[GGA-PBEsol] BaMn4P4Y (P4/mmm): volume = 16 Å³/atom
[TPSS] AgSc2 (I4/mmm): volume = 22 Å³/atom
[PET-OMat-S (machine-learned potential)] N3Nb2Ti (Immm), +1.5% biaxial strain in the (100) plane: volume = 11 Å³/atom
[GGA-PBEsol] Ag2Cl6NaSc (R3), at 3 GPa: volume = 22 Å³/atom